Simulation summary

PW91 run on (100)-oriented ScIrSi₃ surface (I4mm, tetragonal), 4.1 Å film finished: computed energy band gap = 0.00 eV
revPBE+D3(BJ) run on BaPI (Cc), (010) surface, 7.6 Å film (remark: doubtful: the cells may differ in a second way, such as a distortion that only some of them made, so their differences needn't come from the stated change) finished: E_vac − E_VBM = 4.26 eV
GGA-PBEsol run on (010)-oriented brookite titanium(IV) oxide surface, 4.6 Å film (remark: doubtful: it includes the strain energy of another functional's geometry) finished: specific surface energy = 0.81 J m-2; vs observed: TiO2 (brookite, Pbca): mean surface energy = 1 J/m² (calorimetry)
PET-OMat-S+D3(BJ) (machine-learned potential) run on Al3AsSb2 (P3m1), Sn substituting for Sb (site 3 of 4), 1 in 12 finished: substitution energy E_sub = 0.94 eV